formula  space group  system  functional  remark  result
NiSi2  Fm-3m  phosphorus dopant on a silicon site  PBEsol + defect scattering theory  not checked against measurements; the real crystal may never be dilute in its defects  Δρ0/c in the dilute limit 4.16 μΩ cm per at.%
gas-phase dissociative ionization e⁻ + 1,3-C4F6 → CF2CFCCF2 + F⁺ + 2 e⁻  -  parent molecule: hexafluoro-1,3-butadiene  CCSD(T)//ωB97X-D3(BJ)  -  thermodynamic threshold energy at 0 K 22.00 eV
Nb  Im-3m  dissolved Si  PBEsol on r2SCAN geometries  the same calculation in r2SCAN missed its lab check  equilibrium interstitial diffusion activation energy Q, measured from its lowest-energy site 3.13 eV
Gd-substituted rutile TiO2 (12-f.u. supercell, 2 Gd_Ti, 1 oxygen vacancy)  -  energetically preferred among sampled configurations, mechanically free, P1 structure  DD-PBE0 on r2SCAN+rVV10 geometries  not checked against measurements; the rutile cell is partly reconstructed; the rutile cell can't hold a distortion that may lower it; 4f levels left out  calculated VBM–CBM gap 3.65 eV
rock-salt MgO supercell with 2 of its 16 Mg atoms replaced by Be  -  one quasi-random cell, (111) film clamped to the lattice of VN, space group P1, pseudocubic axes a ≤ b ≤ c  r2SCAN+rVV10  not checked against measurements; includes local shifts around the defects  mean Mg polar displacement ⟨ua⟩ 0.024 Å; average polar shift of Mg in the b direction 0.024 Å; average polar displacement of Mg along c 0.008 Å; P_ion (formal charges) 18.1 μC/cm²
amorphous InGaZnO4 of low density (4.75 g/cm³)  -  O atom (bonded to 1 In, 1 Ga and 1 Zn at 1.88 to 2.07 Å), defect-free, quenched sample 8  DFT-r2SCAN  such values missed their lab check; a learned potential made the glass  ¹⁷O NMR quadrupolar coupling parameter C_Q 5.37 MHz; electric field gradient asymmetry parameter 0.29
amorphous HfO2 with 6.7 OH/nm²  -  reaction O-H* + Hf(NMe2)4 → O-Hf(NMe2)3* + HNMe2 (Hf(NMe2)4 = tetrakis(dimethylamido)hafnium) at a full inhibitor layer of ethanol (bound by EtOH + OH* → C2H5O* + H2O; 5.9 per nm²), surface cell area 1.19 nm², p = 10 Pa  transition-state theory on ωB97M-V//r2SCAN+rVV10  not checked against measurements; a lower path may exist; from a constrained structure, not a true saddle; one patch of a glass that a learned potential made; the final products' energy is unknown; with estimated vibrations  log10 of the net rate per site in s⁻¹ at 150 °C, for this reaction in the absence of competing ones -41.5; log10 of the net rate per site in s⁻¹ at 250 °C, for this reaction in the absence of competing ones -34.6; log10 of the net rate per site in s⁻¹ at 350 °C, for this reaction in the absence of competing ones -29.9
adsorbed BH on Mo(111)  -  -  rev-vdW-DF2  -  net atoms-in-molecules (AIM) charge of the adsorbate -0.73 e; adsorption-induced work function change at a coverage of one adsorbate per 1.2 nm² 0.01 eV; maximum harmonic vibrational wavenumber of the adsorbate 2453 cm^-1